Computed values

molybdenum(III) oxide in Pbcn; r²SCAN+U; G 71 GPa; elastic modulus 191 GPa
cubic CsFeO2; r²SCAN+U; G 22 GPa; elastic modulus 61 GPa
CuBS2 in Pna2_1; DFT-r2SCAN; G 71 GPa; elastic modulus 178 GPa
Cs2RbH3 in P-3m1; DFT-r2SCAN; G 10 GPa; elastic modulus 24 GPa
Pb3MgSe2S2 in I4/mmm; r²SCAN+rVV10; G 30 GPa; elastic modulus 77 GPa
GeSi in P21; DFT-r2SCAN; G 63 GPa; elastic modulus 151 GPa
NiAlSi in Cmce; DFT-r2SCAN; G 80 GPa; elastic modulus 197 GPa
La5Rh3 in I-4; DFT-r2SCAN; G 15 GPa; elastic modulus 41 GPa